Simulation summary

Within r²SCAN, the (11-2) surface of Sc2Rh3Ga9 (C2/c) is found to have a surface energy of 1.51 J/m^2.
InRh$_2$Th (P6$_3$/mmc) was studied in r²SCAN, where its total magnetic moment per atom equals 0.00 μB per atom.
HgNa (Pm-3m) was studied in r²SCAN, where its shear elastic modulus equals 5 GPa and its modulus of elasticity equals 13 GPa.
Within r²SCAN, SnSr$_2$O$_3$ (P2$_1$/c) is found to have a total magnetic moment per atom of 0.00 μB per atom.
Within r²SCAN, BaCN2 (R-3m) is found to have a ΔH$_f$ of -0.93 eV per atom. Measurements on BaCN2 (phase not stated) find a formation enthalpy of -63.6 kcal/mol, or -0.689 eV/atom (298 K).
Within r2SCAN+U, Mg3Mo7O24 (R-3c) is found to have a crystallographic density D$_x$ of 3.44 g cm⁻³ and an energy relative to competing phases of 92 meV/atom.
Cu$_3$TmI$_3$Cl$_3$ (C2/m) was studied in r²SCAN (remark: 4f moments left out), where its total magnetic moment per atom equals 0.00 μB per atom.
Within PBEsol, TmBa$_{26}$O$_{26}$N (Fm-3m) is found to have a volume per atom of 20.4 Å3/atom.
BeMgTe$_2$ (Pna2$_1$) was studied in HSE06, where its calculated min. direct gap equals 3.26 eV and its calculated energy gap including spin-orbit interaction equals 2.98 eV.
Within r2SCAN+rVV10, the neutral selenium vacancy (VSe) in BiBa$_2$LiSe (P6$_3$/mmc) is found to have a total magnetic moment change ΔM upon vacancy formation of 0.00 Bohr magnetons.
Ba$_2$FeTaO$_6$ (barium iron tantalate) (Fm-3m) (ion: H, by: interstitial, directions: 1) was studied in a search for hops corrected in HSE06 (with a learned potential, which alone relaxed some or all structures), where its HSE06 migration barrier of interstitial H along the lowest-energy path equals 0.67 eV.
Within HSE06, 4H-gallium arsenide is found to have a calculated min. direct gap of 1.36 eV and a calculated energy gap including spin-orbit interaction of 1.24 eV. In the lab, GaAs (F-43m) shows a band gap of 1.4 eV (300 K). In the lab, GaAs (phase not stated) shows a band gap of 1.43 eV (E0 gap).
Within r2SCAN+rVV10, LiVO$_3$·H$_2$O (001) (P1) is found to have a surface energy of 0.26 J/m^2.
Within r²SCAN, interstitial H in Y2PtGe (Amm2) is found to have a binding energy of a single interstitial H atom of 0.49 eV, an excess volume of the cell with one added H atom over the pristine cell of 4.0 Å³ and a M$_{tot}$(host cell + one H atom) − M$_{tot}$(host cell) of 0.00 Bohr magnetons.
BeZn$_2$Te$_3$ (Cc) was studied in G0W0 with spin-orbit coupling, where its calculated E$_{gap}$ equals 2.91 eV.
Sn$_2$PbGeTe$_4$ (01-15) (R3m) was studied in r2SCAN+rVV10, where its surface energy equals 0.39 J/m^2.
Within r²SCAN, β-barium orthotitanate (102) is found to have a surface energy of 0.71 J/m^2.
MgAg$_2$SiSe$_4$ (I-42m) was studied in HSE06, where its calculated min. direct gap equals 1.86 eV and its calculated energy gap including spin-orbit interaction equals 1.78 eV.
Within r²SCAN, Ca3Ti2O7 (Cmc21) is found to have a total magnetic moment per atom of 0.00 μB per atom.
Within r2SCAN+U+rVV10, Li$_2$Mo$_2$O$_7$ (lithium dimolybdate) (P-1) is found to have a bulk modulus B of 59 GPa.
Within r2SCAN+rVV10, the neutral tellurium vacancy (VTe) in Bi$_2$Sr$_9$Te$_6$ (P-4m2) is found to have a total magnetic moment change ΔM upon vacancy formation of 0.00 Bohr magnetons.
Within r2SCAN+rVV10, Ga$_3$Al$_2$O$_{10}$As (100) (C2/m) (remark: about 0.8 eV more on a face of like energy) is found to have an electron affinity at the semilocal level of 3.68 eV and a VBM depth below vacuum (semi-local functional) of 7.42 eV.
Ga$_2$ZnHgLi$_2$S$_6$ (C2) was studied in HSE06, where its calculated min. direct gap equals 2.91 eV, its calculated energy gap including spin-orbit interaction equals 2.90 eV, its crystallographic density D$_x$ equals 4.06 g cm⁻³ and its energy relative to competing phases equals 21 meV/atom.
Within r²SCAN, GaTi$_4$C$_3$Te (R3m) is found to have a calculated E$_{gap}$ of 0.00 eV.
HgSe (mercury selenide) (Pa-3) was studied in r2SCAN+rVV10, where its calculated E$_{gap}$ equals 0.00 eV. Experiment gives HgSe (F-43m) a band gap of 0.0 eV (zero-gap material).
AlCaBO$_4$ (P2$_1$) was studied in HSE06, where its calculated E$_{gap}$ equals 6.90 eV.
Within r²SCAN, Zn$_2$Ag$_4$La$_3$As$_6$ (P31m) is found to have a total magnetic moment per atom of 0.00 μB per atom.
Within band alignment in G0W0 (on r2SCAN's bands), K$_3$TeF (110) (Pm-3m) (remark: about 0.7 eV more on a face of like energy) is found to have a G0W0 ionization potential of the most stable surface of 3.93 eV and an EA (G0W0) of -0.78 eV.
NbTh$_2$AcO$_8$ (I-42m) was studied in r²SCAN, where its volume per atom equals 15.2 Å3/atom.
Within r²SCAN, Pt$_8$Ni$_8$B (I4/mmm) is found to have a total magnetic moment per atom of 0.54 μB per atom.
InSbO$_2$F$_4$ (001) (P2$_1$/c) was studied in r2SCAN+rVV10 (remark: from the mean of two faces 0.7 eV apart), where its electron affinity at the semilocal level equals 6.49 eV and its VBM depth below vacuum (semi-local functional) equals 8.92 eV.
YRu2Al2B (P4/mmm) was studied in r²SCAN, where its bulk modulus B equals 155 GPa.